Simulation summary

[PBEsol] DyTi2Co2 in I4/mmm, +1.5% uniaxial strain along [100]: ⟨ε⊥⟩ = -0.494 %